PBE0-D3(BJ)/SMD//B3LYP-D4 with no outer waters gives [Cu(C5H7O2)(H2O)](aq) + C5H7O2⁻(aq) ⇌ [Cu(C5H7O2)2]⁻(aq) + H2O (ligand, in any protonation state: acetylacetonate) (remark: the same calculation in ωB97M-V/SMD missed its lab check; the method's mean absolute error on like measurements is 10.0 log units) a log10 of the association constant at 25 °C of 6.0.
ωB97M-V/SMD//B3LYP-D4 with no outer waters predicts that the aqueous equilibrium [Cu(H2O)6]²⁺ + C5H10NO2S⁻ ⇌ [Cu(C5H10NO2S)(H2O)3]⁺ + 3 H2O (ligand, in any protonation state: L-methioninate) (remark: this method missed its lab check; the method's mean absolute error on like measurements is 9.3 log units) has a log10 of the association constant at 25 °C of 20.5 and a standard Gibbs free energy change for the reaction at 25 °C of -117.1 kJ/mol.